[PBEsol on HSE06 geometries] m-HfO2, Tc on Hf's site, charge 0, spin 3/2, about C1 symmetry, nucleus: Hf with 7 O at 2.04 to 2.22 Å, 3.17 Å from the atom with the most spin (remark: hardly checked against measurements for such a metal; the isotropic part lacks core polarization): isotropic hyperfine coupling constant of ¹⁷⁷Hf = 12.0 MHz, ¹⁷⁷Hf anisotropic hyperfine parameter b (A∥ = a + 2b) = 0.56 MHz
[RPBE//r²SCAN+rVV10] initially bare ZrN(100), after replacing 2.4 N per nm² by 2 O each, reaction N(surface) + O2(g) → 2 O(surface) + 1/2 N2(g), in-plane supercell area: 0.84 nm2 (remark: not checked against measurements; a rebuilt layer, which a real surface needn't reach): average reaction energy from zero to this coverage = -5.51 eV
[r²SCAN] TaN (P-6m2), cleavage through a sheet of V on Ta sites in the (10-10) plane, WC-type structure, 2.95 V per nm² or 1 per 4 primitive cells of the plane, neutral cell, cut between atomic planes 1.70 Å apart, with N outermost on one side and Ta on the other (remark: not checked against measurements; r2SCAN probably overstates the clean faces' magnetism; the clean faces are a reconstruction, which may need heat to form): E_seg per V atom (bulk → relaxed cleavage surface, negative values weaken cohesion) = 0.26 eV, relative change in relaxed cleavage energy compared with the pristine crystal = 2.9 %, relaxed work of separation W_sep (both surfaces combined) = 4.29 J m-2
[harmonic transition-state theory on optB88-vdW//rev-vdW-DF2] the reaction CHCHCCCHCHCCH* → CHCCHCHCC* + C2H2* on Rh(100) (remark: the same calculation in rev-vdW-DF2 missed its lab check on barriers): log10 of the rate constant of the forward reaction in s⁻¹ at 200 °C = 2.0, log10 of the rate constant of the forward reaction in s⁻¹ at 300 °C = 4.0, log10 of the rate constant of the forward reaction in s⁻¹ at 400 °C = 5.4, log10 of the reverse rate constant in s⁻¹ at 300 °C, per site at unit coverages = 0.2
[a mean-field microkinetic model on RPBE//rev-vdW-DF2 (worse than guessing on published processes)] thermal ALD of Ir on Ir(111) from IrH(PF3)4, then CH3CH2OH, doses: 10 Pa for 2 s then 100 Pa for 10 s, with 5 s purges (remark: this model missed its lab check; no growth of Ir, with solid C favoured; that may be false, as this functional puts deposition too far uphill): net growth per cycle of iridium at a deposition temperature of 400 °C = 0.00 atoms/nm²
[HSE] alpha-quartz SiO2, Hf_{Si}-P_{Si}, charge 0, spin 1/2, about C1 symmetry, nucleus: Hf with 5 O at 1.91 to 2.82 Å, part of the defect, 3.17 Å from the atom with the most spin (remark: this charge is never the stable one; the isotropic part lacks core polarization): ¹⁷⁷Hf principal hyperfine coupling constant (smallest in magnitude) = 2.75 MHz, ¹⁷⁷Hf principal hyperfine coupling constant (middle by magnitude) = 3.14 MHz, ¹⁷⁷Hf HFC principal value Aii (greatest in magnitude) = 3.60 MHz
[HSE] ZrSiO4 (I41/amd), P on Si's site next to interstitial H, in its lowest form at each charge (remark: not checked against measurements): hydrostatic strain-induced shift in formation energy for charge state q = 0 at ΔV/V = -1.5% = 1 meV, hydrostatic strain-induced shift in formation energy for charge state q = 0 at ΔV/V = +1.5% = -5 meV, change in defect formation energy at -2% biaxial strain in the (001) plane for charge state 0 = -37 meV, change in defect formation energy at +2% biaxial strain in the (001) plane for charge state 0 = 0 meV, formation enthalpy change of the defect in charge state 0 with uniaxial loading along [100] to -1% strain, preferred orientation = -16 meV, formation enthalpy change of the defect in charge state 0 with uniaxial loading along [100] to +1% strain, preferred orientation = -4 meV
[r²SCAN+rVV10 on rev-vdW-DF2 geometries] bare α-Al2O3(0001), ordered monolayer of the phosphonic acid C7H9O3P (R-PO(OH)2 → RPO3H* + H*, R = benzyl, H* on a surface anion), 3.41 molecules per nm², 2 per cell (remark: this kind of calculation missed its lab check; such changes were mostly too negative; protons moved, so the layer isn't quite the equation's product; includes a rearrangement of the surface): Φ_coated − Φ_uncoated (step in E_vac at zero band bending) = -0.17 eV
[harmonic transition-state theory on RPBE//rev-vdW-DF2] the reaction HCOOH* → HCO* + OH* on Mo(321) precovered with 9.0 CO per nm², 1.11 nm² cell (remark: the layer has a lower arrangement that the search missed; the barrier may be too high, as the path starts above the reactants' lowest state; the layer rearranges into a higher form than its reference, and a lower one may exist; the search may have missed a lower arrangement of the layer; any barrier to entering the layer is left out): base-10 logarithm of the reaction probability per incident gas molecule at 300 °C, if not blocked by the layer = -7.3
[HSE06 on r²SCAN geometries] amorphous Ga2O3, O atom (bonded to 3 Ga; to 4 Ga without the defect; 3.42 Å from the defect) at interstitial H (charge +1; as a hydroxyl; nearest metals Ga at 2.5 Å, Ga at 2.5 Å, Ga at 2.7 Å, Ga at 2.9 Å and Ga at 3.1 Å) (remark: such values missed their lab check; a learned potential made the glass): ¹⁷O quadrupole coupling constant (C_Q) = 5.68 MHz
[HSE] 4H-SiC (P63mc), As on Si's site next to Si on C's site, in its lowest form at each charge (remark: not checked against measurements): relaxation volume ΔV_rel of the -1 charge state, Fermi energy at the valence band edge = 20.3 Å³, relaxation volume for q = -1, EF at the CBM = 19.9 Å³, biaxial strain coefficient of the formation energy ((001) plane, tensile strain positive) in charge state -1, Fermi energy at the valence-band maximum = -425 meV/%, rate of change of the formation energy with uniaxial-stress tensile strain along [100], q = -1, Fermi energy at the valence band edge, lowest value over orientations = -245 meV/%, max ∂E_form/∂ε for [100] uniaxial stress, tension positive, maximum taken over orientations, charge state q = -1, εF = VBM = -129 meV/%
[transition-state theory on rev-vdW-DF2//r²SCAN+rVV10] RuAl(110) with a terrace Cl coverage of 4.0 nm⁻², etch step *RuCl2 + *Cl → RuCl3(g) (the Ru is an adatom, and takes Cl from the terrace), in-plane supercell area: 1.00 nm2 (remark: not checked against measurements; its electronic state is in doubt; r2SCAN+rVV10's magnetism here may be an artefact; the products lie above the transition state): log10 of the rate constant for crossing the barrier (in s⁻¹) at 25 °C = -2.7, log10 of the rate constant for crossing the barrier (in s⁻¹) at 250 °C = 4.0, log10 of the rate constant for crossing the barrier (in s⁻¹) at 600 °C = 7.5
[rev-vdW-DF2] reaction Ru(C2H4)Cp(CO)2* → RuCp(CO)2* + C2H4* on Ru(0001) (remark: this method missed its lab check; a ligand is bound by another atom than usual; an adsorbate's ring lies on the surface, and has nearly left its metal; the path may rise further; only an estimate, as no saddle converged): ETS − EIS, with the adsorbed reactant as initial state = 0.54 eV
[rev-vdW-DF2] a 5-atom Nb cluster on monolayer WS2, unreacted with the surface (remark: the same calculation in r2SCAN+rVV10 missed its lab check; the flat form isn't level): energy of the heaped or upright form relative to the flat-lying form = -1.58 eV
[LAK on r²SCAN geometries] amorphous Ga-Zn oxide (Ga:Zn = 5:1), Ga atom (bonded to 5 O; 3.78 Å from the defect) at an O vacancy (charge 0; the missing O was bonded to 3 Ga; nearest metals Ga at 1.4 Å, Ga at 1.6 Å, Ga at 2.6 Å, Ga at 3.3 Å and Ga at 3.3 Å) (remark: such values missed their lab check; a learned potential made the glass; includes a lasting rearrangement of the glass): ⁷¹Ga NMR quadrupolar coupling parameter C_Q = -8.8 MHz
[rev-vdW-DF2//r²SCAN+rVV10] β-Si3N4(0001) (6.0 OH/nm², 6.0 NH/nm²) after uptake of 4.0 HCl/nm², removal of one surface atom as NH3(g), in-plane supercell area: 1.50 nm2 (remark: not checked against measurements; a rebuilt layer, which a real surface needn't reach; an upper bound; the starting surface has a lower form): ΔE_rem (minimum over sites found, any ligands supplied by the surface) = 1.68 eV